compound	symmetry	case	method	result	lab value
β-Si₃N₄	P6₃/m, #176	oxygen at an interstitial site (Oᵢ)	r2SCAN, against HSE06's band edges	defect's donor level, below the conduction-band bottom 4.84 eV; defect's acceptor level, above the valence-band top 1.68 eV; defect's deepest level, from the nearer band edge 2.59 eV	-
Sc2InN	P63/mmc	interstitial C	DFT (r2SCAN)	binding energy of one added C atom -1.99 eV; volume that one added C atom takes up 13.8 Å³; change of the cell's net moment with one C atom added 0.00 μB	-
MoRuP	Pnma	-	a calculation of the electrons' pair interaction (RPA screening on LDA's bands)	screened Coulomb repulsion μ 0.34	-
Cu₂BeGeSe₄	I4̄, #82	-	hybrid DFT (HSE06)	calculated least direct gap 1.49 eV	-
Co4Ni3	I4/mmm	-	DFT (r2SCAN)	shear modulus 99 GPa; Young's modulus 259 GPa	-
CrGa₁₅Bi₈P₈(221̄) slab	C2, #5	-	r2SCAN+rVV10	surface energy 0.7 J/m²	-
Lu₁₅YO₁₆Se₈(010) slab	Cm, #8	-	DFT (r2SCAN)	surface energy 1.1 J/m²	-
ScTi₂O₅(101̄) slab	C2/c, #15	-	DFT (r2SCAN)	surface energy 1.2 J/m²	-
Zr₅Ge₂C₃(011̄2) slab	R3̄m, #166	-	DFT (r2SCAN)	work function 3.7 eV	-
wolframite-type MnMoO₄	-	-	r2SCANh	calculated least direct gap 2.34 eV; calculated band gap with spin-orbit coupling 2.24 eV; density 5.28 g/cm³; energy above competing phases -89 meV/atom	MnMoO4 (α, C2/m): density = 4.05 g/cm³ (297 K, pycnometry)
BiScO3	R3c	Sc vacancy	the study of a defect (r2SCAN, against HSE06's band edges)	defect's formation energy in mid-gap, under the growth that favours it 1.04 eV	-
Mn₆Ga₂N	P4/mmm, #123	-	DFT (r2SCAN)	bulk modulus 87 GPa	-
BaMg₃Ga₂	C2/m, #12	argon at an interstitial site (Arᵢ)	DFT (r2SCAN)	binding energy of one added Ar atom -2.22 eV; volume that one added Ar atom takes up 31.5 Å³; change of the cell's net moment with one Ar atom added 0.00 μB	-
Ne₆₃F	Fm3̄m, #225	-	rev-vdW-DF2	density 1.53 g/cm³; energy above competing phases 22 meV/atom; states at Fermi level 0.24 per eV per atom	-
ZnMn₁₁O₁₆	C222, #21	-	r2SCAN+U	energy of formation -2.0 eV per atom	-
ordered Ga₀.₁₂₅Al₀.₈₇₅N	Cm, #8	aluminum-site nickel (Ni_Al)	r2SCAN, against HSE06's band edges	defect's donor level, below the conduction-band bottom 4.48 eV; defect's acceptor level, above the valence-band top 2.59 eV; defect's deepest level, from the nearer band edge 2.59 eV; peak of the defect's emission 2.03 eV; defect's classical barrier to capture 1.69 eV	-
Mn2Ga2Sn	C2/m	(010) surface	DFT (r2SCAN)	work function 4.4 eV	-
InGe6Se8	R-3	-	r2SCAN+rVV10	energy of formation -0.2 eV per atom	-
Ba₂SnS₄	P2₁/c, #14	-	hybrid DFT (HSE06)	calculated band gap 3.0 eV	-
Sm₂Pd₅Cu₅(112) slab	Pmmm, #47	-	DFT (r2SCAN)	surface energy 1.6 J/m²	-
cubic NaMn₇O₁₂	-	-	DFT (r2SCAN)	volume 10 Å³ per atom	-
AgBiSCl₂	Cmcm, #63	-	DFT (r2SCAN)	distance from the electrons' edge to the other spin's 0.00 eV; electrons' distance to the next band at their edge 0.76 eV; holes' least distance to the next band, among the states near their edge 0.39 eV; hole mass in the lightest direction 0.70 mₑ; hole mass in the heaviest direction 3.69 mₑ; distance from the holes' edge to the other spin's 0.00 eV	-
Sc5Si2Te2	Cmce	-	DFT (r2SCAN)	shear modulus 48 GPa; Young's modulus 119 GPa	-
NdNiGa	Pnma, #62	-	DFT (r2SCAN)	bulk modulus 85 GPa	-
Mo₅₄N	P4̄m2, #115	spin polarization neglected	DFT (r2SCAN)	density 10.10 g/cm³; cohesive energy 5.59 eV/atom; states at Fermi level 0.576 per eV per atom	-
Nd₃ZnO(011) slab	Cmcm, #63	-	r2SCAN+rVV10	surface energy 1.2 J/m²	-
In₂SnBr₆	R3, #146	-	HSE06+D3	energy of formation -0.8 eV per atom	-
V₅Ge₃(411) slab	I4/mcm, #140	-	r2SCAN+rVV10	surface energy 2.3 J/m²	-
L12 NbZn3	Pm-3m	-	r2SCAN+rVV10	energy of formation -0.2 eV per atom	-
Pd₇In	I4/mmm, #139	nitrogen at an interstitial site (Nᵢ)	DFT (r2SCAN)	binding energy of one added N atom -1.28 eV; volume that one added N atom takes up 9.7 Å³; change of the cell's net moment with one N atom added 0.00 μB	-
Tb4Pd4Tl2H	Amm2	no spin	DFT (r2SCAN)	density 10.88 g/cm³; states at Fermi level 0.551 per eV per atom	-
Ba₆Ru₃O₁₄(011̄1) slab	P3, #143	-	DFT (r2SCAN)	adsorption energy of whole H2 in r2SCAN -0.11 eV	-